DFT results

We ran r2SCAN on BaAuZn2Ge (I4mm) and found that its formation energy per atom is -0.5 eV atom⁻¹. We ran PBEsol on WMoRuCo5 (P1) and found that its formation energy per atom is -0.1 eV atom⁻¹. When Rh5Pd4 (I4/mmm) is calculated with MACE-MPA-0 (machine-learned potential), the formation energy per atom is 0.1 eV atom⁻¹. We ran PBEsol on Ba2ZnMoO6 (Fm-3m) and found that its formation energy per atom is -2.5 eV atom⁻¹. When AgCu3Al3 (I4mm) is calculated with BLYP (remark: doubtful: it includes the strain energy of another functional's geometry), the formation energy per atom is -0.1 eV atom⁻¹. When AgCd2InSe4 (I-42m) is calculated with LDA, the formation energy per atom is -0.4 eV atom⁻¹. We ran PBEsol on Nb3TiGe2Sn2 (P3m1) and found that its formation energy per atom is -0.2 eV atom⁻¹. When TaAg5 (C2/m) is calculated with PBEsol, the formation energy per atom is 0.2 eV atom⁻¹.